| Crystal | Symmetry | Method | Remark | Energy of formation [eV/atom] |
|---|---|---|---|---|
| Cd$_{2}$MgSe$_{3}$ | P3m1, #156 | SCAN | - | -0.9 |
| InSn$_{3}$ | I4/mmm, #139 | DFT (PBE) | doubtful: it includes the strain energy of another functional's geometry | 0.1 |